Calculated properties

r2SCAN predicts that Ta3VGa4 in Cm has a mean separation ⟨d⟩ between tantalum and its 11 closest neighbors of 2.877 angstrom and a mean separation ⟨d⟩ between vanadium and its 11 closest neighbors of 2.817 angstrom.